| Compound | Functional | Reaction enthalpy ΔHr (298 K) [kJ/mol] |
|---|---|---|
| homogeneous gas-phase protolytic reaction between SiHI2OCH3 and CH3OH producing SiI2(OCH3)2 and H2 | PW6B95-D3(BJ)//ωB97X-D3(BJ) | -104.2 |